First-principles data

With r²SCAN, we obtain for interstitial H near the interface of amorphous La2O3 on amorphous SiO2 (3.0 Å into the amorphous La2O3 from interface 2, bonded to 1 La + 1 O at charge +1, bonded to 3 La at charge -1, Fermi level at the VBM of amorphous La2O3, against H2 molecules) (remark: one site in one model; its depth differs with its charge; not checked against measurements) a ΔH_f (q = +1) of -2.62 eV and a ΔH_f (q = -1) of 2.22 eV.
Calculations on the Si-Si bond-breaking attack of OH⁻(aq) on the Si(SiH3)(OH)2-SiH3 cluster model of silicon (6 further explicit waters, etchant at 1 mol/L, associative path) with ωB97M-V/C-PCM//B3LYP-D4 (remark: this method missed its lab check; the change with temperature is unreliable) yield a log10 of the pseudo-first-order Eyring rate constant per bond in s⁻¹ at 80 °C and 1 mol/L etchant of 4.9.
Calculations on a HfSSe/SnS2 van der Waals bilayer sliding from AbC AbC to AbC BcA stacking, upper HfSSe layer with S facing SnS2, Se facing vacuum and Hf in between (sites lettered from the bottom, anions in capitals, strained to a common lattice) with r²SCAN+rVV10 (remark: not checked against measurements) yield a unit-cell parameter of 3.671 Å, a SnS2 layer biaxial strain of 0.43 %, an in-plane biaxial strain of the HfSSe (S-Hf-Se, bottom to top) layer of -0.43 %, a magnitude of the electrostatic potential step across a lone HfSSe layer on this lattice of 0.047 V, a Δ(V_vac,top − V_vac,bottom) of 14.9 mV and a switchable 2D polarization (half the absolute change in out-of-plane dipole moment per unit area) of 0.066 pC/m.
Calculations on an O atom (bonded to 4 In; 3.44 Å from the defect) at interstitial H (charge -1; as H on metal; nearest metals In at 2.0 Å, In at 2.1 Å, In at 2.4 Å, In at 2.8 Å and In at 3.3 Å) in In2O3 in the amorphous phase with LAK on r²SCAN geometries (remark: such values missed their lab check; a learned potential made the glass; usually not the lowest form at this charge) yield a ¹⁷O QCC (C_Q) of -2.01 MHz.
With ωB97M-V//r²SCAN+rVV10, we obtain for the reaction Ga* + Htfac(g) → Ga(tfac)* + H* (on O) (tfac = trifluoroacetylacetonate) at a top Ga atom (originally bonded to 3 O) on bare β-Ga2O3(010) (1.37 nm² cell) (remark: not checked against measurements; a state may be metastable; the surface is metastable, as it has a lower form) an energy change on ligand uptake of -3.76 eV.
Calculations on N2H4 adsorbed on the hydroxylated (-111) surface of monoclinic HfO2 carrying 2.3 terminal OH, 2.3 bridging OH and 2.3 H2O per nm² (coverage 0.76 per nm², intact) with RPBE-D3//r²SCAN+rVV10 (remark: not checked against measurements) yield an adsorption energy, negative when adsorption is favourable of -1.26 eV.
With PBEsol on HSE06 geometries, we obtain for Hf on Al's site next to a vacancy of Al in θ-Al2O3 (space group C2/m) (charge -1, spin 1/2, on the Al site with 4 O at a mean 1.77 Å and the Al site with 6 O at a mean 1.93 Å, about Cs symmetry, nucleus: Hf with 6 O at 1.98 to 2.17 Å, part of the defect, 6.58 Å from the atom with the most spin) (remark: the isotropic part lacks core polarization) an isotropic component of the ¹⁷⁷Hf hyperfine tensor of 0.03 MHz and a ¹⁷⁷Hf dipolar HFC A_dip (A∥ = A_iso + 2A_dip) of 0.02 MHz.
With r²SCAN+rVV10, we obtain for a shorted capacitor of polar (Pca21) HfO2 (001) between Mo(110) electrodes (8 cation planes thick, bcc Mo strained to fit the film, abrupt single-domain model, polarization counted from cubic fluorite, with 1/2 O added for each outermost cation at its top interface, polarized away from the top interface, planes counted from the interface that the polarization points away from) (remark: not checked against measurements) a local cation–anion polar displacement normal to the interface at cation plane 1 of 0.33 Å, a local cation–anion polar displacement normal to the interface at cation plane 2 of 0.30 Å, a local cation–anion polar displacement normal to the interface at cation plane 3 of 0.31 Å, a local cation–anion polar displacement normal to the interface at cation plane 4 of 0.31 Å, a local cation–anion polar displacement normal to the interface at cation plane 5 of 0.31 Å and a local cation–anion polar displacement normal to the interface at cation plane 6 of 0.32 Å.